## zinc blende ZnO, point defect H$_\text{O}$, 12.5% H doping
r2SCAN meta-GGA results
lattice constant a: 4.577 Å
mean distance from the doped site to its 4 nearest neighbours: 2.019 Å
change in volume per atom: 0.894 %

## SrZn2Al6 (P4/mmm)
GGA-PBEsol results
lattice constant a: 4.094 Å
lattice constant c: 9.827 Å

## triclinic CuSiF$_{6}$ (P$\bar{1}$)
HSE06 hybrid DFT results
lattice constant a: 4.880 Å
lattice constant b: 5.056 Å
lattice constant c: 5.067 Å

## orthorhombic NbPtSi (Pnma), point defect Hf$_\text{Nb}$, 1/8 substitution
r2SCAN meta-GGA results
lattice constant a: 6.470 Å
lattice constant b: 3.831 Å
lattice constant c: 7.395 Å
mean distance from the doped site to its 13 nearest neighbours: 2.920 Å
change in volume per atom: 0.548 %

## rhombohedral Co$_{3}$Ag$_{3}$Cu$_{2}$ (R3m), point defect Mn$_\text{Cu}$ (next to 6 Co and 6 Cu), 25% Mn doping
r2SCAN meta-GGA results
lattice constant a: 2.696 Å
lattice constant c: 52.36 Å
mean distance from the doped site to its 12 nearest neighbours: 2.623 Å
change in volume per atom: 1.198 %

## trigonal Na$_{2}$LiRhH$_{6}$ (P$\bar{3}$m1), point defect Cd$_\text{Na}$, 1/6 substitution
r2SCAN meta-GGA results
lattice constant a: 5.089 Å
lattice constant c: 4.982 Å
change in volume per atom: -3.065 %

## rhombohedral Bi$_{2}$Se$_{3}$
r2SCAN+rVV10 results
lattice constant a: 4.144 Å
lattice constant c: 29.29 Å
lab value: a = 4.138, c = 28.64 Å

## 1T-PtS$_{2}$, point defect Be$_\text{Pt}$, 1/9 substitution
r2SCAN+rVV10 results
lattice constant a: 3.544 Å
lattice constant c: 4.926 Å
mean distance from the doped site to its 6 nearest neighbours: 2.325 Å

## tetragonal Rh$_{2}$ZnGe (P4/mmm)
r2SCAN meta-GGA results
lattice constant a: 3.004 Å
lattice constant c: 6.015 Å
density: 10.52 g/cm³
mean distance to the nearest neighbour: 2.585 Å
shortest distance between two atoms: 2.568 Å

## A15 Nb3Ge (Pm-3n), Ni substituting for Nb, 1 in 24
r2SCAN meta-GGA results
lattice constant a: 5.124 Å
mean distance from the doped site to its 14 nearest neighbours: 2.974 Å
change in volume per atom: -1.306 %

## orthorhombic La$_{2}$OS$_{2}$ (Ibam), point defect Cl$_\text{O}$, 1/6 substitution
r2SCAN meta-GGA results
lattice constant a: 6.755 Å
lattice constant b: 11.54 Å
lattice constant c: 5.978 Å
mean distance from the doped site to its 4 nearest neighbours: 2.758 Å
change in volume per atom: 3.067 %

## MgZn2Se2Te (P3m1), P substituting for Se (site 4 of 4), 1 in 12
r2SCAN meta-GGA results
lattice constant a: 4.143 Å
lattice constant c: 20.71 Å
mean distance from the doped site to its 4 nearest neighbours: 2.371 Å
change in volume per atom: -1.008 %